formula  space group  system  method  average transverse strain [%]
Ga2GeMgN4  I-42m  -0.5% uniaxial strain along [001]  HSE  0.186
cesium silver telluride Cs3AgTe  P63/m  -1.5% uniaxial strain along [0001]  r²SCAN  0.329
15R-CSi  -  +0.8% uniaxial strain along [11-20]  HSE  -0.118
wurtzite CdS  -  -2.25% uniaxial strain along [1-100]  HSE  0.791